First-principles data

trigonal BaCa7Mn15BeP16 (space group No. 156) | r²SCAN | E_form: -0.95 eV atom⁻¹
In2(CN2)3 (space group P312) | r2SCANh | magnetic moment: 0.00 μB/atom
Hf2Pt2SnGe (space group P-4m2) | HSE06 | calculated bandgap energy: 1.35 eV
tetragonal FePt4 (space group No. 87) | r²SCAN | crystal density: 18.71 g/cc | energy relative to competing phases: 66 meV per atom | E_coh: 5.67 eV atom⁻¹ | DOS at E_F: 0.99 per eV per atom
tetragonal V2RuPd (space group No. 129) | r²SCAN | E_form: -0.28 eV atom⁻¹
monoclinic KCr2Te4 (space group No. 11) | r2SCAN+rVV10 | E_form: -0.64 eV atom⁻¹
tetragonal CuPd6PtS8 (space group No. 81), (100) facet, slab: large | r²SCAN | DFT-r2SCAN adsorption energy of atomic hydrogen: -0.26 eV | DFT-r2SCAN adsorption energy of atomic sulfur: 0.35 eV | E_ads(H) − E_ads(S) (r2SCAN): -0.62 eV
cubic BaSrAlTaO6 (space group No. 216) | an optimally tuned hybrid (PBE-based, with a spin-orbit correction) | calculated optimally tuned hybrid-functional separation between the lowest direct gap and the fundamental gap: 0.00 eV